Simulation summary

unsupported (001) nanosheet comprising 6 cationic layers of t-HfO<sub>2</sub> (P42/nmc), indexed on a 3.6 × 3.6 × 5.2 Å cell, with 2 H2O taken up on each face per 25 Å² cell by HSE06 on r2SCAN+rVV10 geometries (remark: not checked against measurements; the film left that phase as it relaxed, and what it became depends on the search) => excess energy per surface area (mean of both faces, relative to the crystal and free H2O at 0 K) -0.392 J/m², energy relative to the bulk monoclinic (P21/c) phase and free H2O at 0 K 51.0 meV per cation
Si dangling bond (backed by two Si and one O) with Sb in place of the Si near the interface of HfO2 on Si(001), 0.5 Å into the Si from interface 1, the upper (001) face of Si against HfO2 by hybrid DFT (HSE06) (remark: one site in one model; shallow levels aren't counted) => stable charge across the gap of Si 0.00 e
third transition state in the aqueous cleavage of the Si-N bond of SiF2-NH in the ring SiF2NH(SiH2NH)2 (a cluster model of silicon nitride) by OH⁻, 3 further explicit waters, etchant at 1 mol/L, associative path; at this point: Si-N breaks and H transfer by ωB97M-V/SMD//B3LYP-D4 => Si-N Wiberg bond order (bond to the leaving group) 0.32, intrinsic atomic orbital charge on the central Si 1.87 e, intrinsic atomic orbital charge on the leaving N -0.97 e
Si–C bond cleavage in the SiC or SiCO cluster model Si(OH)<sub>3</sub>-CH<sub>2</sub>SiH<sub>3</sub> by HF in aqueous solution, 2 further explicit waters, etchant at 1 mol/L, an alternative to the lowest path found, associative path by r2SCAN-D4/SMD//B3LYP-D4 (remark: this method missed its lab check) => Gibbs energy barrier at 25 °C (largest rise from the reactants or any minimum reached first) 148.4 kJ/mol
reactant complex of the gas-phase abstraction Ir(EtCp)(cod) + CH3 → Ir(cyclo[C(CHCH3)CHCHCHCH])(cod) + CH4, doublet; cod: 1,5-cyclooctadiene by PW6B95-D3(BJ)//ωB97X-D3(BJ) (remark: not checked against measurements) => enthalpy at 298 K relative to the separated reactants -4.2 kJ/mol
dried amorphous SiO<sub>2</sub> surface exposing strained Si sites (free OH density 1.4 nm⁻²), reaction SiH4 → SiH3* + H* (opening one of the surface's Si-O bonds), 1.45 nm² cell, gas at 10 Pa by transition-state theory on rev-vdW-DF2//r2SCAN+rVV10 (remark: this method missed its lab check on sticking probabilities; one patch of a glass that a learned potential made; the slab has a lower form) => Arrhenius activation energy of the reaction from the adsorbed state (250 °C) 0.40 eV, log10 of the rate constant of the reaction from the adsorbed state in s⁻¹ (250 °C) 7.2, log10 of the reverse rate constant in s⁻¹ (250 °C) -0.9, log10 of the forward rate per site in s⁻¹, ignoring the reverse reaction (250 °C) -0.3
gaseous In(O)Me, name: methyloxoindium by binary-encounter-Bethe (BEB) theory on Hartree-Fock orbitals with an ωB97M-V threshold (remark: not checked against measurements) => total electron-impact ionization cross section at 70 eV 9.22 Å², total electron-impact ionization cross section at 100 eV 9.13 Å², total electron-impact ionization cross section at 200 eV 7.57 Å², total electron-impact ionization cross section at 500 eV 4.67 Å², total electron-impact ionization cross section at 1000 eV 2.90 Å²
single Cu atom adsorbed on Cu(110) by transition-state theory on RPBE with r2SCAN+rVV10's prefactor (remark: the same calculation in r2SCAN+rVV10 missed its lab check on barriers) => rate per path of hopping in the easiest direction (25 °C) 6.7e+07 s⁻¹, rate per path of hopping in the easiest direction (100 °C) 5.5e+08 s⁻¹, rate per path of hopping in the easiest direction (250 °C) 6.1e+09 s⁻¹, rate per path of hopping in the easiest direction (400 °C) 2.3e+10 s⁻¹
atomistic model 2 of SiO<sub>2</sub> on the (001) surface of silicon, Si atom (bonded to 3 O at 1.64 to 1.65 Å and 1 Si at 2.49 Å; 1.4 Å from the defect's centre; 4.1 Å into the amorphous SiO2 from the interface) at an O vacancy (charge 0; 5.2 Å into the amorphous SiO2 from the interface) in a stack by PBEsol ΔSCF on HSE06 geometries (remark: atoms' shifts narrowly missed their lab check; one small model of the interface; the frozen core made Si's shifts 12% too large in test molecules; includes this model's interface dipole) => core-level Si 2p binding-energy shift (relative to the mean line inside the Si without the defect) 3.31 eV, initial-state part of the Si 2p shift (relative to the mean line inside the Si without the defect) 1.55 eV, final-state (screening) part of the Si 2p shift (relative to the mean line inside the Si without the defect) 1.76 eV
amorphous mixed oxide of indium, gallium and zinc in the atomic proportions 4:1:1, O atom (neighbours Ga at 1.85 Å (which has 4 O), In at 2.16 Å (6 O), In at 2.16 Å (5 O); 2.09 Å from the defect) at an O vacancy (charge +2; the missing O was bonded to 2 In and 1 Ga; nearest metals In at 2.1 Å, In at 2.2 Å, Ga at 2.2 Å, In at 3.2 Å and In at 3.9 Å), 1 eV broadening, energy scale calibrated to ZnO's measured peak by r2SCAN with half a core hole (remark: not checked against measurements; a learned potential made the glass) => peak cross-section of the O K-edge absorption (1st of 4 peaks) 1.45 Mb, peak cross-section of the O K-edge absorption (2nd of 4 peaks) 0.76 Mb, peak cross-section of the O K-edge absorption (3rd of 4 peaks) 0.76 Mb, peak cross-section of the O K-edge absorption (4th of 4 peaks) 0.83 Mb
OH⁻-induced splitting of Sn(OH)<sub>3</sub>-OSn(OH)<sub>3</sub> (SnO<sub>2</sub> model cluster) at its Sn–O bond under aqueous conditions, 3 further explicit waters, etchant at 1 mol/L, hydrolysis by ωB97M-V/SMD//B3LYP-D4 (remark: this method missed its lab check; the metal has fewer neighbors than in many solids, so may react far more easily than its film; the metal may hold too few waters; ωB97M-V's barriers on metals are below measured ones; forms with a further bridge, which can be much lower, were left out) => Gibbs energy barrier at 25 °C (largest rise from the reactants or any minimum reached first) 43.9 kJ/mol, log10 of the Eyring rate per bond in s⁻¹ (25 °C, 1 mol/L of etchant) 5.1
TiN(100) (clean surface), bis(ethylcyclopentadienyl)ruthenium adsorbed on a full inhibitor layer of hexamethyldisilazane (bound by SiMe3(NHSiMe3) → Si2C6H18N* + ½ H2; 1.7 per nm²), 1.78 nm² cell by optB88-vdW//r2SCAN+rVV10 (remark: not checked against measurements; its electronic state is in doubt) => molecular adsorption energy (negative if bound) -1.25 eV